Calculated properties

Task: estimate the TASK on r2SCAN geometries result for cubic SrTiO3 (Pm-3m) with La on 3.7% of the Sr sites (6.2×10²⁰ cm⁻³) (periodic array of neutral dopants, at the undoped r2SCAN lattice, no spin-orbit coupling) (remark: not checked against measurements; forms that distort the whole host were lower).
Answer: EF − EC (undoped host with the same number of electrons in jellium) 0.103 eV

Q: What does transition-state theory with Eckart tunneling on ωB97M-V//ωB97X-D3(BJ) give for the gas-phase reaction WCl5 + Si(NH2)(OSiH3)3 → W(NHSi(OSiH3)3)Cl4 + HCl (second reactant: a molecular model of an amino group on oxide; surface modeled: silicon oxynitride) (remark: not checked against measurements; strong spin-orbit coupling is left out)?
A: The log10 k at 100 °C (high-pressure limit, k in cm³ molecule⁻¹ s⁻¹) is -17.4, the log10 k at 200 °C (high-pressure limit, k in cm³ molecule⁻¹ s⁻¹) is -17.3, the log10 k at 300 °C (high-pressure limit, k in cm³ molecule⁻¹ s⁻¹) is -17.2 and the log10 k at 400 °C (high-pressure limit, k in cm³ molecule⁻¹ s⁻¹) is -17.1.

Q: What does LDA give for polar orthorhombic HfO2 (space group 29) with cation-site Y at 6.25% and compensating O vacancies on 1.56% of the O sublattice ((111) film at +3% biaxial strain, one quasi-random Hf30Y2O63 cell, uniform polarization reversal through the tetragonal structure) (remark: not checked against measurements; the tetragonal structure is no minimum here, so the path may pass by others)?
A: The polarization reversal barrier is 32.8 meV per formula unit, the energy of the switched state referenced to the as-built state, dopants staying on the same sites is 11.7 meV per formula unit and the Ps = ΔP/2 along the c axis is 43.0 μC/cm².

Task: estimate the rev-vdW-DF2 result for the band of the umbrella of CH3 bonded to N (mixed with the antisymmetric deformation of CH3 bonded to N; 7 modes per cell) at the reacting site after the step Hf(NMe2)4 → Hf(NMe2)3* + NMe2* on (2×2)-O/Ru(0001), 0.25 ML in hcp hollow sites (1.0 nm² cell) (remark: not checked against measurements; the product may have lower forms).
Answer: IR intensity per cell from the dynamic dipole normal to the surface 0.9 km/mol

Q: What does RPBE on rescaled rev-vdW-DF2 geometries give for an interstitial S atom beneath the Pd(100) surface (1.6 S atoms/nm², most stable site up to 2.15 Å deep) (remark: the same calculation in rev-vdW-DF2 missed its lab check on pure metals; a host atom moved far off its site)?
A: The energy of absorption of sulfur with respect to gaseous H2S minus H2 (negative when exothermic) is 0.11 eV and the E_rel with respect to S_ads is 2.02 eV.

Task: estimate the RPBE on r2SCAN geometries result for Cr(i) migration in hexagonal ZrB2 in P6/mmm (remark: not checked against measurements).
Answer: 3D migration barrier 1.36 eV, relative energy of the true interstitial configuration, referenced to the most stable configuration with the atom on a host site 0.41 eV and diffusion barrier between interstitial sites, excluding paths that rest on a host atom's site 0.96 eV

Q: What does HSE06//r2SCAN+rVV10 give for initially bare GaN(10-10), after replacing 4.1 N per nm² by 3 Br each (0.99 nm² cell) (remark: a rebuilt layer, which a real surface needn't reach)?
A: The vacuum-level shift ΔE_vac from the unmodified surface, with the slab-interior potential as reference is 1.31 eV.

Q: What does r²SCAN give for Br(i) migration in orthorhombic RhSi in Pnma (at rest Br takes a site of Si and pushes that atom out, at the highest saddle for diffusion in three dimensions, Br next to 3 Rh and 3 Si, host Si displaced off the lattice sites)?
A: The net Bader charge of bromine is -0.43 e and the volume of the Br atom's Bader basin is 16.7 Å³.

Q: What does RPBE give for a Si_3≡C• defect near the interface of SiO2 on the polar faces of 4H-SiC (0.8 Å into the 4H-SiC from interface 2, the C face, (000-1), of 4H-SiC against SiO2, total charge 0, reaction: C• + H2S → C-SH + H) (remark: one path at one site in one model; the bonds that change differ from those named; not checked against measurements)?
A: The energy change from the isolated neutral dangling bond and gaseous H2S to the initial state is 1.23 eV and the transition-state energy, ETS, with the bare neutral dangling bond and H2S in the gas phase as the energy zero is 3.51 eV.

Q: What does r2SCAN+rVV10 give for polar orthorhombic (Pca21) Hf0.5Zr0.5O2 with Ba on 6.25% of the cation sites and compensating vacancies on 3.12% of the O sites ((001) film at 0% biaxial strain, one quasi-random Hf15Zr15Ba2O62 cell)?
A: The mean Bader charge on Ba atoms is 1.53 e, the mean Bader charge on Hf atoms is 2.72 e, the mean Bader charge on Zr atoms is 2.68 e and the mean Bader charge on O atoms is -1.35 e.

Q: What does r²SCAN give for SnO2 (P42/mnm) at a substitutional Se doping level of 5.7×10²⁰/cm³ (1.04% of O positions) (periodic array of neutral dopants, at the undoped r2SCAN lattice, site symmetry m) (remark: not checked against measurements; another form is close in energy, and other methods may prefer it)?
A: The lattice strain Δc/c₀ at zero stress is 0.217 %, the eigenstrain perpendicular to the c axis is 0.381 %, the dopant lattice expansion coefficient β = (Δa/a)/N is 5.68 Å³ and the calculated band gap change due to dopant-induced lattice strain alone is -0.109 eV.

Q: What does r2SCAN+rVV10 give for a single Fe adatom on TiN(111) with 1 ML of O occupying the sites of the next N layer (remark: this method missed its lab check on metal adatoms; an idealized termination)?
A: The adsorption energy relative to the free atom (negative = bound) is -2.915 eV.